## α-quartz SiO2
PBE results
energy relative to the Ima2 structure: 2.49 meV/atom